Simulation summary

MACE-MPA-0 (machine-learned potential) run on tetragonal Cu₂TiCa (#123) finished: average volume per atom = 18 A^3/atom
SOGGA11 run on tetragonal ZnCuAgSiSe₄ (#82) finished: average volume per atom = 23 A^3/atom
MACE-MPA-0 (machine-learned potential) run on monoclinic NbLaSe₄ (#15) finished: average volume per atom = 27 A^3/atom
PET-MAD-S 1.6 (machine-learned potential) run on cubic IrRuTiMg (#216), +1% biaxial strain in the (111) plane finished: average volume per atom = 15 A^3/atom
r²SCAN run on rhombohedral IrTi₃Ta₂ (#166) finished: average volume per atom = 17 A^3/atom
LDA run on hexagonal ZnNb₄SiC₂ (#187) finished: average volume per atom = 14 A^3/atom
SevenNet-0 (machine-learned potential) run on tetragonal PdTa (#129) finished: average volume per atom = 17 A^3/atom
HSE run on cubic Au₇Fe (#225) (remark: not the ground state) finished: average volume per atom = 17 A^3/atom
r2SCAN+D3(BJ) run on trigonal SnHfS₂Se₂ (#164) finished: average volume per atom = 24 A^3/atom
vdW-DF-C09 run on cubic Ca₃SrO₄ (#221) finished: average volume per atom = 15 A^3/atom
LDA run on orthorhombic MoTa₂Si₆ (#21) finished: average volume per atom = 14 A^3/atom
r²SCAN run on In2Ga2S5Se (C2) finished: average volume per atom = 21 A^3/atom
HSE run on monoclinic Au₅Ta (#12) finished: average volume per atom = 18 A^3/atom
HSE run on CdHg2Zn2Se5 (R3m) finished: average volume per atom = 27 A^3/atom
revPBE0 run on In4As3Bi (P-43m) finished: average volume per atom = 31 A^3/atom
r2SCAN+rVV10 run on trigonal Sc₃C₂ (#164), at 15 GPa finished: average volume per atom = 13 A^3/atom